According to r2SCAN+rVV10, the band of the bend of OH bonded to Si (the higher in wavenumber of 2 such; one mode per cell) at the reacting site after the step O-HfCl3* + glycol → O-HfCl2(OCH2CH2OH)* + HCl (earlier: HfCl4 binds at O-H and loses Cl as HCl) on α-cristobalite SiO2(101) slab bearing 4.9 single silanols (≡Si-OH) per square nanometer of surface (slab model with a cell area of 1.6 nm²) (remark: the product may have lower forms) has a relative contribution of the named vibration to the band of 60 %.